Calculated properties

r2SCAN run on ordered Cs₂Cd₀.₅Hg₀.₅Te₂ [#23] finished: enthalpy of mixing ΔH_mix from the Ibam end members Cs₂CdTe₂ and Cs₂HgTe₂ = 0.691 meV atom⁻¹